When the gas-phase oxidative addition of CH$_{3}$CH$_{2}$I to Pt(PF$_{3}$)$_{3}$ to form Pt(C$_{2}$H$_{5}$)I(PF$_{3}$)$_{3}$ is calculated with transition-state theory with Eckart tunneling on PW6B95-D3(BJ)//ωB97X-D3(BJ) (remark: the same calculation in ωB97M-V missed its lab check on rates; may be far slower at low pressure; backside and radical paths weren't searched), the log10 of the rate constant in cm³ molecule⁻¹ s⁻¹ (100 °C, high-pressure limit) is -29.5, the log10 of the rate constant in cm³ molecule⁻¹ s⁻¹ (200 °C, high-pressure limit) is -26.5, the log10 of the rate constant in cm³ molecule⁻¹ s⁻¹ (300 °C, high-pressure limit) is -24.5 and the log10 of the rate constant in cm³ molecule⁻¹ s⁻¹ (400 °C, high-pressure limit) is -23.1.

When the gas-phase silylation MoHCp(CO)3 + SiH4 → MoH(SiH3)(CO)3 + CpH is calculated with transition-state theory with Eckart tunneling on ωB97M-V//ωB97X-D3(BJ) (remark: not checked against measurements; a lower saddle may exist), the log10 of the rate constant in cm³ molecule⁻¹ s⁻¹ (100 °C, high-pressure limit) is -43.9, the log10 of the rate constant in cm³ molecule⁻¹ s⁻¹ (200 °C, high-pressure limit) is -37.3, the log10 of the rate constant in cm³ molecule⁻¹ s⁻¹ (300 °C, high-pressure limit) is -33.0 and the log10 of the rate constant in cm³ molecule⁻¹ s⁻¹ (400 °C, high-pressure limit) is -30.0.

We ran transition-state theory with Eckart tunneling on PBE0-D3(BJ)//ωB97X-D3(BJ) on the gas-phase ligand exchange Pt(acac)2 + SiH2I2 → Pt(acac)I + SiH2IOC(CH3)(CHC(CH3)(O)) (acac: acetylacetonate) (remark: not checked against measurements; a lower saddle may exist; the pair may be trapped as a complex) and found that its log10 of the rate constant in cm³ molecule⁻¹ s⁻¹ (100 °C, high-pressure limit) is -30.6, its log10 of the rate constant in cm³ molecule⁻¹ s⁻¹ (200 °C, high-pressure limit) is -27.3, its log10 of the rate constant in cm³ molecule⁻¹ s⁻¹ (300 °C, high-pressure limit) is -25.2 and its log10 of the rate constant in cm³ molecule⁻¹ s⁻¹ (400 °C, high-pressure limit) is -23.7.

We ran transition-state theory with Eckart tunneling on PW6B95-D3(BJ)//ωB97X-D3(BJ) on the gas-phase proton-transfer ligand exchange between CrO2Cl2 and (CH3)2NNH2 forming CrO2(CH3N(CH3)NH)Cl + HCl (remark: the same calculation in ωB97M-V missed its lab check on rates; part of the path wasn't followed, so the barrier may be higher) and found that its log10 of the rate constant in cm³ molecule⁻¹ s⁻¹ (100 °C, high-pressure limit) is -19.2, its log10 of the rate constant in cm³ molecule⁻¹ s⁻¹ (200 °C, high-pressure limit) is -18.5, its log10 of the rate constant in cm³ molecule⁻¹ s⁻¹ (300 °C, high-pressure limit) is -18.0 and its log10 of the rate constant in cm³ molecule⁻¹ s⁻¹ (400 °C, high-pressure limit) is -17.6.

We ran transition-state theory with Eckart tunneling on PW6B95-D3(BJ)//ωB97X-D3(BJ) on the gas-phase oxidative addition WCp2 + CH3OH → WH(CH3O)Cp2 (remark: the same calculation in ωB97M-V missed its lab check on rates; needs a change of spin, so may be far slower; another path, which needs no crossing of spins, may set the rate; may be far slower at low pressure; strong spin-orbit coupling is left out) and found that its log10 of the rate constant in cm³ molecule⁻¹ s⁻¹ (100 °C, singlet path, high-pressure limit) is -16.5, its log10 of the rate constant in cm³ molecule⁻¹ s⁻¹ (200 °C, singlet path, high-pressure limit) is -16.2, its log10 of the rate constant in cm³ molecule⁻¹ s⁻¹ (300 °C, singlet path, high-pressure limit) is -15.9 and its log10 of the rate constant in cm³ molecule⁻¹ s⁻¹ (400 °C, singlet path, high-pressure limit) is -15.6.

We ran transition-state theory with Eckart tunneling on r2SCAN-D4//ωB97X-D3(BJ) on the abstraction reaction Si(OCH$_{3}$)$_{4}$ + CH$_{3}$ → Si(OCH$_{2}$)(OCH$_{3}$)$_{3}$ + CH$_{4}$ in the gas phase and found that its log10 of the rate constant in cm³ molecule⁻¹ s⁻¹ (100 °C, high-pressure limit) is -16.3, its log10 of the rate constant in cm³ molecule⁻¹ s⁻¹ (200 °C, high-pressure limit) is -15.7, its log10 of the rate constant in cm³ molecule⁻¹ s⁻¹ (300 °C, high-pressure limit) is -15.2 and its log10 of the rate constant in cm³ molecule⁻¹ s⁻¹ (400 °C, high-pressure limit) is -14.8.

When the gas-phase insertion GeH4 + SiF2 → GeH3SiHF2 is calculated with transition-state theory with Eckart tunneling on ωB97M-V//ωB97X-D3(BJ) (remark: this method missed its lab check on rates; may be far slower at low pressure), the log10 of the rate constant in cm³ molecule⁻¹ s⁻¹ (100 °C, high-pressure limit) is -32.7, the log10 of the rate constant in cm³ molecule⁻¹ s⁻¹ (200 °C, high-pressure limit) is -28.5, the log10 of the rate constant in cm³ molecule⁻¹ s⁻¹ (300 °C, high-pressure limit) is -25.7 and the log10 of the rate constant in cm³ molecule⁻¹ s⁻¹ (400 °C, high-pressure limit) is -23.7.

When the gas-phase reaction Pt(MeCp)(CH3)3 + SiCl$_{4}$ → Pt(MeCp)(CH3)2Cl + SiCl$_{3}$CH$_{3}$ is calculated with transition-state theory with Eckart tunneling on ωB97M-V//ωB97X-D3(BJ) (remark: not checked against measurements; part of the path wasn't followed, so the barrier may be higher), the log10 of the rate constant in cm³ molecule⁻¹ s⁻¹ (100 °C, high-pressure limit) is -39.4, the log10 of the rate constant in cm³ molecule⁻¹ s⁻¹ (200 °C, high-pressure limit) is -34.4, the log10 of the rate constant in cm³ molecule⁻¹ s⁻¹ (300 °C, high-pressure limit) is -31.1 and the log10 of the rate constant in cm³ molecule⁻¹ s⁻¹ (400 °C, high-pressure limit) is -28.7.

When the vapor-phase abstraction reaction of Ga(CH$_{3}$)$_{3}$ with oxygen atoms producing Ga(CH$_{2}$)(CH$_{3}$)$_{2}$ and OH is calculated with transition-state theory with Eckart tunneling on r2SCAN-D4//ωB97X-D3(BJ) (remark: in ωB97M-V at 300 °C it's limited by collisions, so only an upper bound; overstated, as the saddle lies below the reactants; the pair may be trapped as a complex), the log10 of the rate constant in cm³ molecule⁻¹ s⁻¹ (100 °C, high-pressure limit) is -9.2, the log10 of the rate constant in cm³ molecule⁻¹ s⁻¹ (200 °C, high-pressure limit) is -9.2, the log10 of the rate constant in cm³ molecule⁻¹ s⁻¹ (300 °C, high-pressure limit) is -9.1 and the log10 of the rate constant in cm³ molecule⁻¹ s⁻¹ (400 °C, high-pressure limit) is -9.1.

When the gas-phase protolysis Pt(CH3)(cod)I + HI → Pt(cod)I2 + CH4 (cod: 1,5-cyclooctadiene) is calculated with transition-state theory with Eckart tunneling on r2SCAN-D4//ωB97X-D3(BJ) (remark: the same calculation in ωB97M-V missed its lab check on rates), the log10 of the rate constant in cm³ molecule⁻¹ s⁻¹ (100 °C, high-pressure limit) is -20.1, the log10 of the rate constant in cm³ molecule⁻¹ s⁻¹ (200 °C, high-pressure limit) is -19.0, the log10 of the rate constant in cm³ molecule⁻¹ s⁻¹ (300 °C, high-pressure limit) is -18.2 and the log10 of the rate constant in cm³ molecule⁻¹ s⁻¹ (400 °C, high-pressure limit) is -17.6.

We ran transition-state theory with Eckart tunneling on ωB97M-V//ωB97X-D3(BJ) on the gas-phase protonolysis Al(CH$_{3}$CH(CH$_{3}$)O)(CH$_{3}$)I + HI → Al(CH$_{3}$CH(CH$_{3}$)O)I2 + CH$_{4}$ (remark: this method missed its lab check on rates) and found that its log10 of the rate constant in cm³ molecule⁻¹ s⁻¹ (100 °C, high-pressure limit) is -19.2, its log10 of the rate constant in cm³ molecule⁻¹ s⁻¹ (200 °C, high-pressure limit) is -18.2, its log10 of the rate constant in cm³ molecule⁻¹ s⁻¹ (300 °C, high-pressure limit) is -17.4 and its log10 of the rate constant in cm³ molecule⁻¹ s⁻¹ (400 °C, high-pressure limit) is -16.9.

When the gas-phase proton-transfer reaction NbHCl$_{4}$ + H$_{2}$ → NbH$_{2}$Cl$_{3}$ + HCl is calculated with transition-state theory with Eckart tunneling on ωB97M-V//ωB97X-D3(BJ) (remark: this method missed its lab check on rates), the log10 of the rate constant in cm³ molecule⁻¹ s⁻¹ (100 °C, high-pressure limit) is -29.4, the log10 of the rate constant in cm³ molecule⁻¹ s⁻¹ (200 °C, high-pressure limit) is -25.7, the log10 of the rate constant in cm³ molecule⁻¹ s⁻¹ (300 °C, high-pressure limit) is -23.2 and the log10 of the rate constant in cm³ molecule⁻¹ s⁻¹ (400 °C, high-pressure limit) is -21.5.

When the gas-phase oxygen transfer TaHCp2 + N2O → TaH(O)Cp2 + N2 is calculated with transition-state theory with Eckart tunneling on ωB97M-V//ωB97X-D3(BJ) (remark: this method missed its lab check on rates; needs a change of spin, so may be far slower; another path, which needs no crossing of spins, may set the rate; overstated, as the saddle lies below the reactants; strong spin-orbit coupling is left out; a far lower saddle may exist), the log10 of the rate constant in cm³ molecule⁻¹ s⁻¹ (100 °C, singlet path, high-pressure limit) is -15.0, the log10 of the rate constant in cm³ molecule⁻¹ s⁻¹ (200 °C, singlet path, high-pressure limit) is -14.9, the log10 of the rate constant in cm³ molecule⁻¹ s⁻¹ (300 °C, singlet path, high-pressure limit) is -14.8 and the log10 of the rate constant in cm³ molecule⁻¹ s⁻¹ (400 °C, singlet path, high-pressure limit) is -14.8.

We ran transition-state theory with Eckart tunneling on PBE0-D3(BJ)//ωB97X-D3(BJ) on the gas-phase reaction Mo(MeCp)(CO)(NO) + Si(OH)(CH3)(OSiH3)2 → MoH(OSi(CH3)(OSiH3)2)(MeCp)(CO)(NO) (second reactant: a molecular model of a silanol beside a methyl; surface modeled: a low-k organosilicate) (remark: not checked against measurements; overstated, as the saddle lies below the reactants) and found that its log10 of the rate constant in cm³ molecule⁻¹ s⁻¹ (100 °C, high-pressure limit) is -11.6, its log10 of the rate constant in cm³ molecule⁻¹ s⁻¹ (200 °C, high-pressure limit) is -12.9, its log10 of the rate constant in cm³ molecule⁻¹ s⁻¹ (300 °C, high-pressure limit) is -13.7 and its log10 of the rate constant in cm³ molecule⁻¹ s⁻¹ (400 °C, high-pressure limit) is -14.2.

We ran transition-state theory with Eckart tunneling on CCSD(T)//ωB97X-D3(BJ) on the gas-phase protolysis SiH2Cl2 + CH3SH → SiH2ClSCH3 + HCl (remark: the same calculation in ωB97M-V missed its lab check on rates; part of the path wasn't followed, so the barrier may be higher) and found that its log10 of the rate constant in cm³ molecule⁻¹ s⁻¹ (100 °C, high-pressure limit) is -29.4, its log10 of the rate constant in cm³ molecule⁻¹ s⁻¹ (200 °C, high-pressure limit) is -26.2, its log10 of the rate constant in cm³ molecule⁻¹ s⁻¹ (300 °C, high-pressure limit) is -24.0 and its log10 of the rate constant in cm³ molecule⁻¹ s⁻¹ (400 °C, high-pressure limit) is -22.5.

We ran transition-state theory with Eckart tunneling on CCSD(T)//ωB97X-D3(BJ) on the gas-phase ligand exchange BBr3 + SiCl4 → BBr2Cl + SiBrCl3 (remark: not checked against measurements; its basis overbinds saddles with such heavy atoms, so the barrier is probably too low) and found that its log10 of the rate constant in cm³ molecule⁻¹ s⁻¹ (100 °C, high-pressure limit) is -34.6, its log10 of the rate constant in cm³ molecule⁻¹ s⁻¹ (200 °C, high-pressure limit) is -30.4, its log10 of the rate constant in cm³ molecule⁻¹ s⁻¹ (300 °C, high-pressure limit) is -27.7 and its log10 of the rate constant in cm³ molecule⁻¹ s⁻¹ (400 °C, high-pressure limit) is -25.7.